Calculated properties

GGA-PBEsol gives NaLi4NBr2 (R-3m) a formation energy per atom of -1.04 eV/atom.
GGA-PBEsol predicts that orthorhombic NbRuAl (Cmcm, orthorhombic) has a formation energy per atom of -0.38 eV/atom.
r²SCAN predicts that orthorhombic Cs2CdS2 (Ibam, orthorhombic) has a formation energy per atom of -1.22 eV/atom.
HSE gives hexagonal In3VNi2Se6 (P-62m, hexagonal) a formation energy per atom of -0.22 eV/atom.